Within HSE06 hybrid DFT, KInC<sub>2</sub>O<sub>6</sub> (R-3) (+1.6% (0001) biaxial strain) is found to have a calculated bandgap energy of 5.3 eV. Within BEEF-vdW, RuAu<sub>3</sub> (P-6m2) is found to have a volume per atom of 18 Å^3/atom. In<sub>5</sub>Al<sub>2</sub>As<sub>4</sub>P<sub>3</sub> (R3m) was studied in HSE06 hybrid DFT, where its calculated minimum direct energy gap equals 1.048 eV. Within EAM (force field), cubic zirconium trialuminide (pressurized to 12 GPa) (remark: without LO-TO splitting) is found to have a highest optical phonon frequency at Γ of 327 cm^-1.